Calculated properties

Within r2SCAN, TiTa₅C₆ (titanium tantalum carbide) in #12 is found to have a total magnetic moment per atom of 0.0 μ_B/atom.
Within r2SCAN+rVV10, Pa2VS6 in P21/c is found to have a total magnetic moment per atom of 0.3 μ_B/atom.